First-principles data

r²SCAN predicts that orthorhombic titanium disilicide (space group #70) (C54 phase with b < a < c, strained uniaxially along the (100) normal, no lateral cell relaxation) has a bond distance r_Ti–Si (bond with the largest elongation, ε$_{tensile}$ = 11.2%) of 3.157 Å, a bond distance r_Ti–Si (bond with the largest elongation, ε$_{tensile}$ = 12%) of 3.206 Å and a bond distance r_Ti–Si (bond with the largest elongation, ε$_{tensile}$ = 15%) of 3.467 Å.